DFT results

AuMg2Zr in #139 / PET-OMat-S (machine-learned potential) / B_0 77 GPa
La2NiSn in #62 / MACE-MPA-0 (machine-learned potential) / V/N 28.3 A^3/atom
CGeLaMn2Si in #99 / WC (remark: doubtful: it includes the strain energy of another functional's geometry) / formation energy -0.36 eV/atom
In5GaN3As3 in P3m1, at 20 GPa / DFT (PBEsol) / V/N 14.6 A^3/atom